At the r2SCAN meta-GGA level, F at the Σ3 symmetric tilt boundary with (112) boundary plane and [1-10] tilt axis in fcc Rh (substitutional at a Rh site 0.6 Å from the GB plane, one solute per 0.71 nm²) (remark: this method missed its lab check) shows a segregation energy from substitutional solution in bulk rhodium (negative when the solute is bound) of -0.69 eV.